Computed values

Al2CaIr (Cmcm) by r2SCAN -> ħω_p 4.58 eV, root-mean-square Fermi velocity 6.25 ×10⁵ m/s, interconnect figure of merit ρλ 15.6 ×10⁻¹⁶ Ω m², lowest plasma frequency ωp 2.14 eV, maximum plasma frequency 5.48 eV, product of bulk resistivity and mean free path (ρ0λ) along the optimal axis 11.3 ×10⁻¹⁶ Ω m²
CuGeLa3Se7 (P63) by r²SCAN+rVV10 -> hole eff. mass (ab plane) 1.1 m_e, c-axis hole mass mh,c 4.4 m_e
BaCuF8Hg2 (P-1) by r2SCAN -> atomic volume 15.3 Å³ per atom
Er2Co3Si5 (C2/c) by r2SCAN -> bulk modulus B0 153 GPa
Br5CaCsK2 (Immm) by HSE06 -> calculated smallest valence-to-conduction band separation at the same k-point 5.26 eV, calculated SOC-corrected band gap 5.17 eV
Cu8LaSc3 (P3m1) by r2SCAN -> unscreened free-carrier plasma energy ħω_p 3.40 eV, lowest bare plasma energy over all polarisations 2.45 eV, position of the lowest plasmon resonance 12.51 eV, localised surface plasmon Q factor (−ε1/ε2) for 633 nm light 0.50, opaque-surface solar absorptance α_sol 38 %, visible light transmittance of a 10 nm film 31 %
C6H3N3O9 (P21) by HSE06 -> calculated smallest valence-to-conduction band separation at the same k-point 3.38 eV, calculated SOC-corrected band gap 3.32 eV
Cl4Pu (Cmmm) by r²SCAN+rVV10 -> energy above the convex hull 65 meV per atom, E_coh 3.88 eV per atom, density 4.50 g/cc, formation energy per atom including spin-orbit coupling -2.109 eV per atom
Cl6Cu2K2Pd (C2/m) by r²SCAN+rVV10 shifted to the HSE06 gap -> n (E ∥ a, λ = 589 nm) 1.90, refractive index at 589 nm normal to the ab plane 2.82, real part of the refractive index for E ∥ b at 589 nm 3.88
Br6CaCsNd (P-31c) by HSE06 (remark: 4f levels left out) -> calculated smallest valence-to-conduction band separation at the same k-point 5.70 eV
GaMg (Pmma) by r2SCAN -> Ga 4s electron count per atom (filled states) 1.5, occupied Ga 4s band center relative to the Fermi level -5.98 eV, Ga 4p electron count per atom (filled states) 2.8, occupied Ga 4p band center relative to the Fermi level -3.13 eV
GeNi2Rh (P4/mmm) by r2SCAN -> formation energy -0.25 eV per atom